Computed values

β-Si3N4(0001) with 6.0 NH2 and 6.0 NH per nm², B atom (in BClH3N2; bonded to N and Cl, and to N of the surface) of the adsorbed product of the step N-BCl2* + N2H4 → N-BCl(NHNH2)* + HCl (earlier: BCl3 binds at N-H and loses Cl as HCl), coverage 0.67 per nm² / r2SCAN on r2SCAN+rVV10 geometries (remark: the product may have lower forms) / atoms-in-molecules (AIM) charge on B in the ground state 2.17 e / Bader charge of B with the core hole (hole charge included) 1.27 e / number of electrons gained by the adsorbate on core-hole formation from Bader analysis, which overestimates the charge transfer 0.71